r²SCAN+rVV10 run on Ge- and Ce-codoped o-Hf0.5Zr0.5O2 (Pca2₁), Ge at 3.12% and Ce at 3.12% of the cation sublattice, zero external stress, random alloy modelled by one Hf15Zr15GeCeO64 SQS finished: Ge effective coordination number = 5.7, average bond distance of Ge to its bonded neighbors = 1.938 Å, Hf effective coordination number = 6.7, average bond distance of Hf to its bonded neighbors = 2.130 Å, Zr effective coordination number = 6.6, average bond distance of Zr to its bonded neighbors = 2.143 Å
PBEsol on HSE06 geometries run on alpha-quartz O2Si (No. 154), Na interstitial paired with a substitutional Mg impurity at the Si site, charge 0, spin 1/2, about C1 symmetry, nucleus: Si with 4 O at 1.60 to 1.64 Å, 1.64 Å from the atom with the most spin finished: ∫(ρ↑ − ρ↓) dV over the atom's Voronoi cell = 0.002 electrons
r²SCAN+rVV10 run on vitreous La2Hf2O7, reaction La-O + HF → La-F + H-O of one molecule with one La-O bond, attack at La in 8-fold O coordination, breaking a typical 2.55 Å bond to O, which has 1 Hf and 3 La nearest neighbors and bond angles of 90°, 102° and 103° with that bond (remark: this method missed its lab check on reaction energies; a learned potential made the glass; other bonds change too; the search is unsure in glasses with a metal; the molecule falls apart with no barrier; the attacked bond doesn't fully break) finished: energy of reaction from the separated gas molecule and glass, negative when energetically favored = -0.49 eV
HSE06 on r²SCAN+rVV10 geometries run on antipolar orthorhombic (Pbca) HfO2 doped with 6.25 cat.% Ca, charge-compensated by oxygen vacancies on 3.12% of the O sites, epitaxially strained to the (111) plane of the polar phase at +2% biaxial strain, in its own lowest-energy orientation, single Hf30Ca2O62 SQS (remark: not checked against measurements) finished: energy relative to the polar orthorhombic Pca2_1 film = -6.9 meV per formula unit
LAK on r²SCAN geometries run on Zn2SnO4 (P4122) with Mo on 25% of the Sn sites (3.1×10²¹ cm⁻³), periodic array of neutral dopants, at the undoped r2SCAN lattice, no spin-orbit coupling (remark: not checked against measurements; other states lie between the host-like edges) finished: calculated doping-induced band gap change between the host-like band edges = 0.296 eV
HSE06 ΔSCF on r²SCAN+rVV10 geometries run on non-crystalline Al2O3 carrying 7.2 OH per nm² of surface, Zr atom (in C8H25N4Zr; bonded to 4 N, and to 2 O of the surface) of reacted Zr(NMe2)4 (turned into C8H25N4Zr (with H from the slab, on O)), surface coverage 0.45 nm⁻² (remark: its lab check passed, but had no case like this; one small patch, and a learned potential made the glass; the surface is metastable, as it has a lower form; its calibration, in a metal, may not carry over; other products may be lower; less sure for a transition metal in a compound) finished: Zr 3d5/2 binding energy (referenced to the vacuum level of the adsorbate-free surface, calibrated to one measured line) = 185.39 eV
r²SCAN with semicore states run on In-Ga-Zn oxide (amorphous, 1:2:1 metal atomic ratio), O atom (bonded to 1 In, 2 Ga and 1 Zn at 1.92 to 2.18 Å), quenched sample no. 8, free of defects (remark: such values missed their lab check; a learned potential made the glass) finished: ¹⁷O quadrupole coupling C_Q (eQV_zz/h) = -1.26 MHz
ωB97X-D3(BJ) run on gas-phase complex formed between RuF5 and HN(CH3)2 before protolysis releases HF and leaves Ru(N(CH3)2)F4, quartet PES finished: molar entropy at 298 K and 1 bar referenced to the isolated reactants = -183.5 J/(mol K), sum of Hirshfeld atomic charges Σq over the fragment from reactant 1 = -0.34 e, integrated spin density on the atoms of reactant 1 = 3.00
r2SCAN meta-GGA run on amorphous In-Zn oxide (In:Zn = 1:3), O atom (bonded to 4 Zn; 3.95 Å from the defect) at an O vacancy (charge +2; the missing O was bonded to 3 In and 1 Zn; nearest metals In at 2.0 Å, Zn at 2.3 Å, In at 2.4 Å, In at 2.7 Å and In at 3.5 Å) (remark: not checked against measurements; a learned potential made the glass; includes a lasting rearrangement of the glass; without the cell's charged background, about 0.2 eV higher per unit of positive charge; with the core hole its sign may differ) finished: initial-state ΔBE(O 1s) vs. the O mean in the defect-free film = -0.29 eV, initial-state oxygen 1s core-electron binding energy minus that of the same atom without the defect = -0.05 eV
RPBE run on Ti diffusion along the coincidence interface of Ru(0001) with Al-terminated α-Al2O3(0001), periodic interface cell with 3:1 surface cells, 30° between the lattices, Al2O3 strain -1.6% × -1.6% (remark: the same calculation in r2SCAN missed its lab check; an idealized interface; the cell's two interfaces act on each other across the thin layer) finished: vacancy-mediated migration barrier of substitutional Ti on Ru sites along [2-1-10], as an Ti–vacancy pair = 1.95 eV, vacancy-mediated migration barrier of substitutional Ti on Ru sites along [01-10], as an Ti–vacancy pair = 1.95 eV, activation energy for migration of the Ti interstitial or interstitialcy along [2-1-10] = 1.33 eV, activation energy for migration of the Ti interstitial or interstitialcy along [01-10] = 1.33 eV
harmonic transition-state theory on RPBE//rev-vdW-DF2 run on reaction Ti(N(CH3)2)2Cl2* → Ti(N(CH3)2)Cl2* + N(CH3)2* on Al-terminated Al3Ti(110) precovered with 5.0 C2H5 per nm², supercell area of 1.4 nm² (remark: the barrier may be too high, as the path starts above the reactants' lowest state; the saddle has no imaginary mode on a rigid slab; the program warned about an electronic state; the layer rearranges into a higher form than its reference, and a lower one may exist; may be too fast, as any rise to the separated fragments isn't counted) finished: log10(reaction probability per collision from the gas) at 300 °C, site blocking by the layer ignored = -45.9
r²SCAN molecular dynamics run on initially clean W(110) surface with O at a coverage of 7.1 × 10¹⁴ cm⁻², recoil ejection of W from the surface, θ = 0° kick along the outward normal to W, 14.09 eV, anchored by 10 W-W and 2 W-O bonds, 1.15 Å below the highest atom, 0.85 nm² cell, 0 K, single trajectory finished: potential energy change ΔV at 14.88 fs along the trajectory = 1.68 eV, potential energy change ΔV at 28.01 fs along the trajectory = 3.21 eV, potential energy change ΔV at 45.08 fs along the trajectory = 5.11 eV, potential energy change ΔV at 63.06 fs along the trajectory = 5.77 eV, potential energy change ΔV at 81.06 fs along the trajectory = 7.72 eV, potential energy change ΔV at 105.05 fs along the trajectory = 10.00 eV
LDA on rescaled PBEsol geometries run on Co (P63/mmc), step along [0001] on the (10-10) surface, unreconstructed, terrace ending in a close pair of planes, one layer high, from the vicinal (4-1-30) surface with terraces 8.6 Å wide, second lowest-energy edge termination in PBEsol, whose least coordinated atom is Co with 5 neighbours (remark: such dipoles came out smaller than the few measured ones) finished: electric dipole moment of one repeat length of step (positive for work function change ΔΦ < 0) = 0.323 D
r²SCAN+rVV10 run on parallel bilayer of CdI2 with its upper layer shifted 5/6 of the cell's long diagonal from AbC CaB stacking, bottom-up stacking notation with anions in capitals, the AbC AbC registry lies at 1/3 (remark: not checked against measurements) finished: bilayer energy minus that of the AbC AbC stacking sequence = 46.63 meV per unit cell, interlayer gap Δz between the interfacial atomic planes = 3.921 Å
harmonic transition-state theory on r²SCAN+rVV10//rev-vdW-DF2 run on the reaction Si3H8* → SiH3SiHSiH3* + H* on Si-terminated NbSi2(10-12) precovered with 7.8 CH3 per nm², 1.53 nm² cell (remark: the same calculation in rev-vdW-DF2 missed its lab check on clean surfaces' barriers; the barrier may be too high, as the path starts above the reactants' lowest state; the surface itself rearranges; the layer rearranges into a higher form than its reference, and a lower one may exist; may include a further rebuilding of the surface) finished: log10(reaction probability per collision from the gas) at 300 °C, site blocking by the layer ignored = -16.1
r2SCAN meta-GGA run on Rh (Fm-3m), in tension along [211], other stresses relaxed (remark: run without spin, though a magnetic state lies lower at the highest stress) finished: ΔV/V0 at 1% tensile strain = 0.5 %, ΔV/V0 at 2.5% tensile strain = 1.3 %, ΔV/V0 at 5% tensile strain = 2.7 %, ΔV/V0 at 7.5% tensile strain = 4.0 %
r²SCAN with semicore states run on amorphous Ga-Zn oxide (Ga:Zn = 2:1), Zn atom (bonded to 4 O at 1.86 to 2.14 Å), defect-free, quenched sample 7 (remark: such values missed their lab check; a learned potential made the glass) finished: ⁶⁷Zn C_Q = -26.9 MHz
G0W0@r²SCAN + r²SCAN relaxation energies run on MgAl2O4 spinel (Fd-3m), interstitial Ru (remark: a lower state may be missing; less sure for a partly filled d or f shell; the host's gap may be too narrow; not converged with the cell's size; not checked against measurements) finished: ε(0/-) − Ev = 6.28 eV, ε(-/2-) − Ev = 7.52 eV
HSE06 hybrid DFT run on zinc-blende SeZn (No. 216), substitutional Ca impurity at the Zn site, atoms exchanged with reservoirs of the pure elements (remark: not checked against measurements) finished: energy of defect formation with the Fermi level at the gap centre = -1.33 eV, preferred defect charge q with the electron chemical potential at mid-gap = 0.00 e, formation energy at the VBM for charge state 0 = -1.33 eV
HSE06 hybrid DFT run on a Ga vacancy with added H near the interface of Al2O3 on GaN(0001), 3.4 Å into the GaN from interface 1, the Ga face, (0001), of GaN against Al2O3 (remark: one site in one model; this method missed its lab check) finished: isotropic 14N hyperfine splitting constant of the atom bearing the most spin density, in the 0 charge state = 15.6 MHz
r2SCAN meta-GGA run on wurtzite Al0.67Sc0.33N with 16.7% Y on the cation sublattice, (0001)-oriented film at +1% epitaxial strain, biaxial, one Al24Sc16Y8N48 special quasirandom structure, uniform switching through the hexagonal layered (h-BN-type) phase (remark: the same calculation in r2SCAN+rVV10 missed its lab check; real films switch at far lower fields) finished: Ec (intrinsic, max. path slope, forward) = 15.6 MV/cm, intrinsic coercive field from the maximum slope of the switching path, backward = 16.0 MV/cm
r²SCAN+rVV10 run on amorphous Si28B6P4O75 (BPSG, 3 B : 2 P : 14 Si), reaction P-O + HCl → P-Cl + H-O of one molecule with one P-O bond, attack at P 4-fold coordinated by O, leaving O linked to 1 P and 1 Si with a 122° bond angle, one 1.58 Å bond chosen for low product energy (remark: the glass is a bond-switching model; other bonds change too; the molecule splits at another bond first) finished: zero-point contribution to the energy of reaction (referenced to the isolated molecule and pristine glass) = 0.15 eV
PBEsol on HSE06 geometries run on monoclinic HfO2 (No. 14), substitutional Pd impurity at the Hf site, charge -1, spin 1/2, about C1 symmetry, nucleus: O with 1 Pd at 1.97 Å and 2 Hf at 2.05 to 2.07 Å, 1.97 Å from the atom with the most spin finished: isotropic hyperfine parameter a for ¹⁷O = -8.05 MHz, uniaxial hyperfine constant b of the oxygen-17 nucleus (A∥ = a + 2b) = -4.01 MHz, ¹⁷O NQCC = -6.27 MHz, ∫(ρ↑ − ρ↓) dV over the atom's Voronoi cell = 0.021 electrons
r²SCAN on HSE06 geometries run on bixbyite In2O3 (Ia-3), Hf on In's site next to interstitial F, charge +1, spin 1/2, on the In site with 6 O at a mean 2.19 Å, about C1 symmetry, nucleus: O with 1 Hf at 2.15 Å and 3 In at 2.19 to 2.22 Å, 2.58 Å from the atom with the most spin (remark: a lower, rearranged state exists) finished: ¹⁷O NQCC = -1.00 MHz, ∫(ρ↑ − ρ↓) dV over the atom's Voronoi cell = 0.048 electrons
ωB97M-V/SMD//B3LYP-D4 run on wet-etch step in which H3PO4 in water breaks the Ti-O bond of the TiO2 cluster model Ti(OH)F2-OTi(OH)3, alternative path (not the lowest found) with the incoming ligand adding to the metal first, 3 extra explicit waters, 1 M etchant (remark: this method missed its lab check; the metal has fewer neighbors than in many solids, so may react far more easily than its film; the metal may hold too few waters; ωB97M-V's barriers on metals are below measured ones; forms with a further bridge, which can be much lower, were left out) finished: activation free energy at 25 °C (largest rise from the reactants or any earlier minimum) = 59.2 kJ mol⁻¹
r²SCAN with HSE06 band edges run on Al7BN8 (No. 8), Ag interstitial, ordered phase of the alloy (remark: a lower state may be missing; such peaks were too low in GaN) finished: luminescence band maximum for radiative capture of a hole by the defect with charge 0 = 2.03 eV
r2SCAN meta-GGA run on amorphous In-Ga-Zn oxide (In:Ga:Zn = 5:1:6), 11 O atoms (those within 4 Å of the defect) at interstitial H (charge -1; as H on metal; nearest metals Zn at 1.7 Å, In at 1.9 Å, Zn at 2.2 Å, Zn at 3.3 Å and Zn at 3.3 Å) (remark: not checked against measurements; a learned potential made the glass; usually not the lowest form at this charge; without the cell's charged background, about 0.2 eV higher per unit of positive charge) finished: mean initial-state ΔEB(O 1s) relative to the same atoms with no defect = -0.37 eV
r²SCAN+rVV10 run on single Cu adatom on the Mo(110) surface whose outermost layer is one-quarter Au (remark: the added element's arrangement is assumed) finished: distance to the closest Au atom at the energetically most favorable site = 2.48 Å, Bader partial charge at the energetically preferred site = -0.14 e
B3LYP-D4/C-PCM with 12 explicit outer waters run on [Hf(C4H4O5)(H2O)5]2+ in water, dodecahedral, singlet, ligand bound by 1 alcohol O and 2 carboxyl O, protonated at carboxyl O; ligand, in any protonation state: L-malate finished: average of the Hf–O(alcohol) bond lengths = 2.047 Å, ⟨r(Hf–O_carboxyl)⟩ = 2.240 Å, average Hf–OH₂ bond length = 2.249 Å, no. of H-bonds donated to outer H₂O = 9, number of solute–outer water hydrogen bonds with the solute as acceptor = 3
r2SCAN meta-GGA run on Co on the Sc site at the coincidence interface between Al3Sc(111) and Ti-terminated TiN(111), substituting for Sc 1.3 Å from the interface plane, one solute atom per 0.87 nm², matched at 1:4 surface cells, rotated by 0°, TiN strained by -3.4% and -3.4% (remark: not checked against measurements; an idealized interface, with no sites tried inside the TiN) finished: solute binding energy relative to a substitutional site in bulk Al3Sc, negative if bound = -1.14 eV
r²SCAN on r²SCAN+rVV10 geometries run on non-crystalline InGaZnO4 carrying 6.9 OH per nm² of surface, surface Ga atom (bonded to 4 O, and to N of the adsorbate; 1.0 Å below the adsorbate-free surface's top heavy atom; one of 2 alike) beside intact adsorbed In(NMe2)3, surface coverage 0.86 nm⁻² (remark: one small patch, and a learned potential made the glass; the surface is metastable, as it has a lower form) finished: ground-state Bader charge of Ga = 1.87 e, final-state Bader charge of Ga, including the core-hole charge = 2.25 e, peak-to-peak variation of the initial-state gallium 2p3/2 shift among like atoms = 0.23 eV
LC-ωPBE-D3(BJ)/SMD//B3LYP-D4 run on the aqueous cleavage of the Si-N bond of Si(OSiH3)2(NH2)-NHSiH3 (a cluster model of silicon oxynitride) by HO2⁻ (keeping its O-O bond), 3 further explicit waters, etchant at 1 mol/L, associative path (remark: this method missed its lab check; the change with temperature is unreliable; probably overstates the barrier, as another protonated group would leave first; ωB97M-V's Si-N barriers are far below those from measured etch rates) finished: log10 of the per-bond transition state theory rate in s⁻¹ at 80 °C in 1 M etchant = 4.6